Relaxed structures from a DFT study of Al on B's site next to N on B's site in BN (P63/mmc); at the measured lattice

They can include metastable forms, forms that only their symmetry keeps from distorting, and reference structures, such as a clean host or a free molecule. Many lattices were held, and may come from another functional. Learned potentials proposed many of the starting structures, and made any amorphous part.

A supercell with the defect (1 Al, 82 B and 85 N atoms, charge -1, net moment 1 μB), relaxed in HSE06:
168
Lattice="-8.764 6.5056 -6.661 -8.764 6.5056 6.661 8.764 6.5056 -6.661" pbc="T T T"
B -1.339 12.3 -11.899
N -1.314 13.745 -11.717
N -6.184 16.668 -8.357
B -6.189 9.441 -8.302
B -3.686 9.439 -8.312
B -1.186 9.436 -8.293
B 1.318 9.437 -8.328
B 3.823 9.435 -8.343
N -4.94 10.163 -8.294
N -2.435 10.161 -8.303
N 0.067 10.16 -8.322
N 2.571 10.159 -8.334
B -4.939 11.606 -8.321
B -2.435 11.603 -8.336
B 0.069 11.605 -8.336
N -6.191 12.33 -8.322
N -3.687 12.328 -8.338
N -1.183 12.328 -8.343
B -6.191 13.775 -8.342
B -3.686 13.772 -8.344
B -1.181 13.773 -8.341
N -4.938 14.497 -8.341
N -2.434 14.496 -8.34
B -4.935 15.943 -8.34
N -9.967 15.716 -5.321
N -8.854 18.027 -5.208
B -7.607 5.745 -5.084
B 4.939 5.809 -5.122
B -8.831 16.549 -5.137
N -6.337 5.04 -5.01
N -3.831 5.045 -4.985
N -1.326 5.047 -4.985
N 3.687 5.048 -4.968
N 1.178 5.05 -4.955
B -5.088 5.765 -4.993
B -2.579 5.769 -4.983
B -0.071 5.771 -4.977
B 2.441 5.77 -4.971
N -7.588 7.202 -5.041
N -5.082 7.211 -4.994
N -2.577 7.214 -4.984
N -0.072 7.216 -4.991
N 2.434 7.224 -4.993
N 4.928 7.254 -5
B -8.831 7.944 -5.025
B -6.337 7.928 -5.005
B -3.83 7.935 -4.984
B -1.324 7.937 -4.993
B 1.182 7.939 -4.999
B 3.683 7.962 -4.985
B 6.192 7.955 -5.023
N -8.828 9.391 -4.994
N -6.331 9.378 -4.995
N -3.827 9.38 -4.992
N -1.323 9.383 -5.001
N 1.181 9.386 -5.01
N 3.688 9.409 -4.991
B -10.081 10.114 -4.984
B -7.579 10.11 -5
B -5.078 10.099 -4.992
B -2.576 10.102 -4.998
B -0.072 10.106 -5.01
B 2.431 10.114 -5.004
N -5.077 11.546 -5.003
N -2.575 11.549 -5.011
N -10.079 11.552 -4.964
N -7.579 11.556 -5.013
N -0.072 11.551 -5.016
B -8.837 12.274 -4.989
B -6.327 12.27 -5.007
B -3.827 12.27 -5.007
B -1.324 12.272 -5.014
N -8.841 13.704 -4.982
N -6.336 13.713 -5.005
N -3.83 13.716 -5.01
N -1.326 13.718 -5.013
B -7.59 14.44 -4.968
B -5.084 14.439 -4.996
B -2.578 14.441 -5.01
N -5.074 15.884 -4.977
B -6.327 16.605 -4.96
N -7.561 15.879 -4.919
N -10.03 14.464 -4.646
N 0.087 10.166 -1.778
B -2.421 11.619 -1.754
B 0.079 11.612 -1.759
N -1.169 12.34 -1.787
B -2.436 2.931 -1.691
B 0.07 2.935 -1.672
N -3.688 3.652 -1.679
N -1.183 3.654 -1.678
B -6.191 5.101 -1.667
B -3.688 5.1 -1.67
B -1.184 5.101 -1.678
B 1.32 5.104 -1.659
N -7.443 5.823 -1.666
N -4.939 5.82 -1.661
N -2.434 5.82 -1.681
N 0.068 5.824 -1.674
B -2.44 7.271 -1.669
B 0.066 7.273 -1.697
N -8.694 7.991 -1.663
N -1.181 7.993 -1.726
N 1.323 7.993 -1.701
B -11.197 9.436 -1.667
B -8.693 9.437 -1.658
B -1.163 9.442 -1.744
B 1.329 9.439 -1.728
N -12.448 10.16 -1.663
N -9.947 10.16 -1.656
N -7.445 10.162 -1.654
N -2.399 10.181 -1.688
B -14.949 11.608 -1.685
B -7.445 11.607 -1.658
B -4.941 11.6 -1.677
N -6.195 12.331 -1.684
N -3.685 12.33 -1.738
B -6.194 13.774 -1.683
B -3.687 13.771 -1.72
B -1.178 13.78 -1.736
N -7.446 14.497 -1.657
N -4.941 14.496 -1.696
N -2.434 14.498 -1.72
N 1.321 3.658 -1.648
B -7.437 7.271 -1.648
B -4.928 7.272 -1.623
N -6.189 7.993 -1.611
N -3.682 7.98 -1.596
B -6.182 9.445 -1.619
N -4.945 10.17 -1.59
B -12.448 11.607 -1.647
B -9.947 11.606 -1.64
N -13.699 12.33 -1.649
N -11.198 12.329 -1.628
N -8.698 12.329 -1.639
B -13.699 13.778 -1.638
B -11.196 13.778 -1.607
B -8.7 13.777 -1.624
N -14.952 14.501 -1.645
N -12.45 14.498 -1.617
N -9.948 14.498 -1.569
B -3.667 9.446 -1.374
Al -2.749 9.951 0.797
N -2.595 11.688 1.224
N -2.57 2.896 1.665
B -3.817 3.626 1.666
N -6.333 5.048 1.664
N -3.81 5.074 1.67
B -7.585 5.77 1.665
B -5.078 5.768 1.701
B -2.545 5.802 1.683
N -7.587 7.213 1.694
N -2.522 7.246 1.711
B -8.838 7.937 1.672
N -11.343 9.381 1.657
N -8.85 9.383 1.68
B -12.593 10.105 1.672
B -10.095 10.107 1.668
B -7.601 10.107 1.725
N -5.08 7.193 1.788
B -6.332 7.934 1.768
N -6.37 9.38 1.805
B -3.832 7.94 1.878
B -5.11 10.09 1.859
N -3.922 9.338 2.011
N -7.434 5.828 4.948
B -7.438 7.273 4.977
N -8.69 7.997 4.964
